Calculated properties

Q: What does HISS give for a near-interfacial C atom occupying one Si site in a stack of SiO2 on the polar planes of 4H-SiC (5.2 Å into the amorphous SiO2 from interface 2, the C face, (000-1), of 4H-SiC against SiO2, at a site bonded to 4 O) (remark: one site in one model; a metastable level in HSE06; not converged with the cell's size; the same calculation in HSE06 missed its lab check)?
A: The trap energy E_T − E_V for the -1/-2 transition, with E_V of 4H-SiC is 2.83 eV.